Ca6GeO8 in Fm-3m; DFT-HSE06; calculated min. direct gap: 4.38 eV; density ρ: 3.53 g/cm^3; formation energy with respect to competing phases: 72 meV atom⁻¹